Formula & Space group & Functional & Remark & Energy of mixing ΔE_mix (reference states: AgRh3Pt5 and AgRh3Ni5, both in space group Fmm2) [meV per atom] \\
\hline
AgRh3Ni3Pt2 & #8 & r²SCAN+rVV10 & doubtful: it includes the strain energy of another functional's geometry & -30.11 \\